DFT results

amorphous SiO2 with 4.1 OH per nm², band of the scissor of CH2 bonded to C and N (mixed with the antisymmetric deformation of CH3 bonded to C; the higher in wavenumber of 2 such; one mode per cell) at the reacting site before the step O-H* + (O)2Hf(NEtMe)2* → (O)3Hf(NEtMe)* + HNEtMe (earlier: Hf(NEtMe)4 binds at O-H and loses NEtMe as HNEtMe, then the grafted group loses NEtMe as HNEtMe to another O-H), 1.5 nm² cell; r²SCAN+rVV10 (remark: one small patch, and a learned potential made the glass); share of the assigned vibration in the band: 44 %
hydroxylated (0001) surface of α-Al<sub>2</sub>O<sub>3</sub> at a bridging OH coverage of 15.3 nm⁻², band of the Al-O stretch of OH bonded to two Al (3 modes per cell) at the reacting site after the step O-SiMe3* + Al2Me6 → O-Al2Me5* + SiMe4 (earlier: SiMe3(NMe2) binds at O-H and loses NMe2 as HNMe2), in-plane cell area of 1.4 nm²; r²SCAN+rVV10 (remark: the product may have lower forms; less sure, as it couples to atoms that were held); share of the assigned vibration in the band: 41 %
bare ruthenium (0001) substrate, band of the skeletal bend at CH bonded to two C and N (mixed with the rock of CH3 bonded to C; Ru-N stretch of N bonded to two C and Ru; the highest in wavenumber of 3 such; one mode per cell) at the reacting site after the step SiH3(NiPr2) → SiH3* + NiPr2*, in-plane cell area of 1.0 nm²; r²SCAN+rVV10 (remark: the product may have lower forms); share of the assigned vibration in the band: 47 %
β-phase Si<sub>3</sub>N<sub>4</sub> (0001) surface with areal densities of 6.0 NH<sub>2</sub>/nm² and 6.0 NH/nm², band of the scissor of NH2 bonded to Hf and Si (mixed with the scissor of NH2 bonded to Hf; scissor of NH2 bonded to Si; 2 modes per cell) at the reacting site before the step N-H* + N-Hf(NH2)3* → (N)2Hf(NH2)2* + NH3 (earlier: HfCl4 binds at N-H and loses Cl as HCl, then NH3 replaces the grafted group's Cl with NH2, releasing HCl (three times)), in-plane cell area of 1.5 nm²; r²SCAN+rVV10; share of the assigned vibration in the band: 48 %
AlN(10-10) with 1 ML OH atop surface Al and 1 ML H atop surface N (one per site), band of the bend of OH bonded to Al (mixed with the Al-O stretch of OH bonded to Al; one mode per cell) at the reacting site after the step O-H* + SiMe3(NMe2) → O-SiMe3* + HNMe2, in-plane cell area of 0.9 nm²; r²SCAN+rVV10 (remark: the product may have lower forms); share of the assigned vibration in the band: 65 %
bare iridium (111) substrate, band of the skeletal bend at C bonded to Co, Ir and O (mixed with the symmetric Co-C stretch of CH bonded to two C and Co; skeletal bend at Ir bonded to C, Co and 9 Ir; the 3rd highest in wavenumber of 3 such; one mode per cell) at the reacting site after the step CoCp(CO)2 → Co(C5H5)(CO)* + CO*, in-plane cell area of 1.0 nm²; r²SCAN+rVV10 (remark: the product may have lower forms); share of the assigned vibration in the band: 28 %
bare aluminum (111) substrate, band of the scissor of CH2 bonded to C and Ru (mixed with the C-C stretch of CH2 bonded to C and Ru; 2 modes per cell) at the reacting site after the step Ru(dmbd)(CO)3 → Ru(dmbd)(CO)2* + CO* (dmbd = 2,3-dimethylbutadiene), in-plane cell area of 1.1 nm²; r²SCAN+rVV10 (remark: the product may have lower forms); share of the assigned vibration in the band: 61 %
Mo(110) bearing 0.5 ML O at threefold hollow sites in a (2×1) arrangement, band of the rock of CH3 bonded to Si (mixed with the antisymmetric Si-C stretch of CH3 bonded to Si; the 3rd highest in wavenumber of 3 such; 3 modes per cell) at the reacting site after the step SiMe3(NMe2) → SiMe3* + NMe2*, in-plane cell area of 1.1 nm²; r²SCAN+rVV10 (remark: the product may have lower forms); share of the assigned vibration in the band: 67 %
4H-SiC(0001), with one H on each top Si atom, band of the rock of CH3 bonded to Si (mixed with the antisymmetric Si-C stretch of CH3 bonded to Si; the 2nd highest in wavenumber of 3 such; 2 modes per cell) at the reacting site after the step Si-H* + SiMe3(NMe2) → Si-SiMe3* + HNMe2, 1.0 nm² cell; r²SCAN+rVV10 (remark: the product may have lower forms); share of the assigned vibration in the band: 72 %
OH-terminated amorphous HfO<sub>2</sub> (6.7 OH nm⁻²), band of the bend of OH bonded to Hf and Mo (mixed with the bend of OH bonded to two Hf; one mode per cell) at the reacting site after the step O-H* + MoO2Cl2 → O-MoO2Cl* + HCl, in-plane cell area of 1.2 nm²; r²SCAN+rVV10 (remark: one small patch, and a learned potential made the glass; the product may have lower forms); share of the assigned vibration in the band: 58 %
OH-terminated amorphous InGaZnO<sub>4</sub> (6.9 OH nm⁻²), band of the rock of SiH3 bonded to O (mixed with the skeletal bend at SiH3 bonded to O; 2 modes per cell) at the reacting site after the step O-H* + SiH3(NiPr2) → O-SiH3* + HNiPr2, in-plane cell area of 1.2 nm²; r²SCAN+rVV10 (remark: one small patch, and a learned potential made the glass; the product may have lower forms); share of the assigned vibration in the band: 75 %
otherwise clean Si0.25Ge0.75(001)-2×1, band of the bend of SiH bonded to two Ge and Si (mixed with the bend of SiH bonded to three Ge; the higher in wavenumber of 2 such; one mode per cell) at the reacting site before the step H* + H* → H2(g) (at neighbouring atoms of two dimers in one row (Si-H and Si-H)), in-plane cell area of 2.5 nm²; r²SCAN+rVV10; share of the assigned vibration in the band: 79 %
bare copper (111) substrate, band of the bend of CH bonded to two C (mixed with the bend of CH bonded to two C and Ru; bend of CH bonded to two C and Cu; one mode per cell) at the reacting site after the step RuCp2 → Ru(C5H5)* + C5H5*, in-plane cell area of 0.9 nm²; r²SCAN+rVV10 (remark: the product may have lower forms); share of the assigned vibration in the band: 46 %
H/Si(100)-(2×1) at 1 ML coverage (one H on each dimerized Si), band of the wag of BH2 bonded to B (mixed with the wag of H bonded to two B; torsion of BH2 bonded to B; one mode per cell) at the reacting site after the step Si-H* + B2H6 → Si-B2H5* + H2, in-plane cell area of 1.2 nm²; r²SCAN+rVV10 (remark: the product may have lower forms); share of the assigned vibration in the band: 53 %